First-principles data

Within B2GP-PLYP-D3(BJ)//ωB97X-D3(BJ), the gas-phase dissociative electron attachment e⁻ + MgCpPh → MgPh⁻ + Cp (remark: not checked against measurements) is found to have a thermochemical threshold energy at 0 K of 2.55 eV.

Within HSE06 ΔSCF on r2SCAN geometries, an O atom (neighbours Zn at 2.02 Å (which has 4 O), In at 2.14 Å (6 O), In at 2.18 Å (6 O)) in amorphous In-Zn oxide (In:Zn = 1:2) (defect-free, quenched sample 5) (remark: not checked against measurements; a learned potential made the glass) is found to have a core-level O 1s binding-energy shift (relative to its element's mean in the defect-free film) of 0.02 eV.

B_Si at the Si core of the Frank partial bounding an intrinsic stacking fault in SiC in P6$_{3}$mc (4H, 1/4[0001] Burgers vector, ⟨11-20⟩ line, (0001) fault, lowest core configuration found, one defect per 12.3 Å of dislocation line) was studied in HSE06 on r2SCAN geometries (remark: the same calculation in r2SCAN missed its lab check in Si), where its binding energy to the dislocation (positive if they attract, Fermi level 0.59 eV above the valence band) equals 3.26 eV and its binding energy to the dislocation (positive if they attract, Fermi level 2.27 eV above the valence band) equals 1.00 eV.

Within transition-state theory with Eckart tunneling on ωB97M-V//ωB97X-D3(BJ), the gas-phase proton-transfer reaction GaClF$_{2}$ + HCl → GaCl$_{2}$F + HF (remark: this method missed its lab check on rates; overstated, as the saddle lies below the reactants) is found to have a log10 of the reaction probability per collision (100 °C, high-pressure limit) of -0.3, a log10 of the reaction probability per collision (200 °C, high-pressure limit) of -0.9, a log10 of the reaction probability per collision (300 °C, high-pressure limit) of -1.4 and a log10 of the reaction probability per collision (400 °C, high-pressure limit) of -1.7.

N replacing O near the interface of an amorphous SiO$_{2}$ layer on amorphous InGaZnO$_{4}$ (6.5 Å into the amorphous InGaZnO4 from interface 1, at a site bonded to 1 Ga + 1 In + 1 Zn, Fermi level at the VBM of amorphous InGaZnO4, against N2 molecules and O2 molecules) was studied in HSE06 (remark: one site in one model; includes a wider rearrangement of the stack; its depth differs with its charge; not checked against measurements), where its formation energy (charge +1) equals 2.60 eV.

Within HISS + transition-state theory with r2SCAN prefactors, an O vacancy in amorphous In-Ga oxide (In:Ga = 1:5) (remark: a learned potential made the glass; not checked against measurements) is found to have a standard deviation over samples of the activation energy of the defect's diffusivity (charge +2, 100 to 400 °C) of 0.25 eV.

An In atom (bonded to 6 O; to 5 O without the defect; 3.68 Å from the defect) at an O vacancy holding one H (charge -1; as H on metal; the missing O was bonded to 3 In and 1 Ga; nearest metals Ga at 1.7 Å, In at 1.9 Å, In at 2.4 Å, In at 2.5 Å and In at 3.6 Å) in a-In-Ga-O (cation ratio In:Ga = 3:1) was studied in r²SCAN (remark: not checked against measurements; a learned potential made the glass; it may ionize in a larger cell; metals trap two of the electrons, and in HSE06 such forms are almost never as stable as charge +1; without the cell's charged background, about 0.2 eV higher per unit of positive charge; with the core hole its sign may differ), where its initial-state In 1s binding-energy shift (relative to its element's mean in the defect-free film) equals -0.39 eV and its initial-state In 1s binding-energy shift (relative to the same atom without the defect) equals -0.41 eV.

An O atom (bonded to 2 In and 1 Ga; 3.55 Å from the defect) at an O vacancy with one H 4.0 Å away (charge -1; as H on metal; the missing O was bonded to 2 In and 2 Zn; the metals nearest to the vacant site are Ga at 1.6 Å, In at 1.6 Å, Zn at 2.1 Å, Ga at 3.2 Å and Zn at 3.4 Å) in amorphous In-Ga-Zn oxide (In:Ga:Zn = 3:1:1) was studied in r²SCAN (remark: not checked against measurements; a learned potential made the glass; it may ionize in a larger cell; metals trap two of the electrons, and in HSE06 such forms are almost never as stable as charge +1; without the cell's charged background, about 0.2 eV higher per unit of positive charge; with the core hole its sign may differ), where its initial-state O 1s binding-energy shift (relative to its element's mean in the defect-free film) equals 0.20 eV and its initial-state O 1s binding-energy shift (relative to the same atom without the defect) equals -0.06 eV.

Within r²SCAN, an O atom (neighbours Zn at 2.05 Å (which has 4 O), In at 2.07 Å (5 O), In at 2.15 Å (5 O), In at 2.39 Å (5 O); 3.62 Å from the defect) at an O vacancy holding one H (charge -1; as H on metal; the missing O was bonded to 2 In and 2 Zn; nearest metals Zn at 1.9 Å, In at 1.9 Å, Zn at 2.1 Å, In at 2.4 Å and Zn at 2.7 Å) in a-In-Zn-O (cation ratio In:Zn = 1:3) (remark: not checked against measurements; a learned potential made the glass; it may ionize in a larger cell; metals trap two of the electrons, and in HSE06 such forms are almost never as stable as charge +1; without the cell's charged background, about 0.2 eV higher per unit of positive charge; with the core hole its sign may differ) is found to have an initial-state O 1s binding-energy shift (relative to its element's mean in the defect-free film) of 0.25 eV and an initial-state O 1s binding-energy shift (relative to the same atom without the defect) of -0.45 eV.

the intermediate in the aqueous cleavage of the Ge-O bond of Ge(OH)3-OH by acid hydrolysis with H3O⁺ (3 further explicit waters, etchant at 1 mol/L, associative path; at this point: adduct) was studied in B3LYP-D4/C-PCM, where its Ge-O distance (bond to the leaving group) equals 2.039 Å.

Within ωB97X-D3(BJ), the oxidative addition RuCl2(CO)2(g) + CH4(g) → RuH(CH3)Cl2(CO)2(g) (remark: a species has a lower, rearranged form) is found to have a reaction entropy at 298 K and 1 bar of -134.8 J/(mol K) and a zero-point contribution to the reaction enthalpy of 2.0 kJ/mol.

Within HSE06, Zn on Se's site in free-standing monolayer 2H-WSe2 (remark: not checked against measurements) is found to have a formation energy when neutral (from hcp Zn and solid Se) of 3.59 eV.